Relaxed structures from a DFT study of a free-standing 0.42 nm diameter [10-10] nanowire of Ti (P63/mmc); 4 atoms per repeat

They can include metastable forms, forms that only their symmetry keeps from distorting, and reference structures, such as a clean host or a free molecule. Many lattices were held, and may come from another functional.

A wire (4 Ti atoms), relaxed in PBEsol:
4
Lattice="5.0848 0 0 0 13.7 0 0 -6.85 11.8645" pbc="T F F"
Ti 1.764 2.736 5.02
Ti 4.307 4.114 5.02
Ti 3.32 2.736 6.844
Ti 0.778 4.114 6.844

A wire (4 Ti atoms), relaxed in r2SCAN:
4
Lattice="5.0848 0 0 0 13.7 0 0 -6.85 11.8645" pbc="T F F"
Ti 1.7 2.667 5.042
Ti 4.241 4.181 5.039
Ti 3.386 2.668 6.824
Ti 0.843 4.184 6.824

A wire (4 Ti atoms, net moment 6.8 μB), relaxed in r2SCAN:
4
Lattice="5.0848 0 0 0 13.7 0 0 -6.85 11.8645" pbc="T F F"
Ti 1.269 2.618 5.125
Ti 3.813 4.231 5.123
Ti 3.816 2.619 6.742
Ti 1.272 4.232 6.74
